Q: What does DFT-r2SCAN give for Nb₆Mn₃O₁₁ (P3̄m1, no. 164)?
A: The mass density is 6.12 g/cc, the E_hull (compound itself excluded from the hull) is -38 meV atom⁻¹ and the cohesive energy is 6.33 eV per atom.

Task: estimate the DFT-r2SCAN result for RuAl₂O₆ (P4₂/mnm, no. 136).
Answer: mass density 4.91 g/cc, E_hull (compound itself excluded from the hull) 50 meV atom⁻¹, cohesive energy 5.59 eV per atom and DOS at EF 0.21 per eV per atom

Q: What does DFT-r2SCAN give for Ba₂CaWO₆ (barium calcium tungsten oxide) (I4/m, no. 87)?
A: The mass density is 6.66 g/cc, the E_hull (compound itself excluded from the hull) is -69 meV atom⁻¹ and the cohesive energy is 6.19 eV per atom.

Task: estimate the r2SCANh result for Sc₁₇Cu₁₈LaO₃₆ (P3̄m1, no. 164).
Answer: mass density 4.67 g/cc and E_hull (compound itself excluded from the hull) 20 meV atom⁻¹